1. SrPtWO6 (P312), (11-20) surface, 5.2 Å film: PET-OMAD-S (machine-learned potential) surface formation energy 0.85 J/m²
2. NiTiSi(10-10) (P-62m, hexagonal), thickness t = 10.5 Å: DFT-PBEsol surface formation energy 2.86 J/m²